Computed values

crystal	space group	case	method	result
La2Mg4NiPt	Amm2, No. 38	-	r²SCAN	calculated E_gap with SO coupling 0.00 eV
LaHf2Ir2	I4/mmm	193Ir Mössbauer spectrum	r²SCAN	Ir isomer shift relative to Ir metal 2.56 mm/s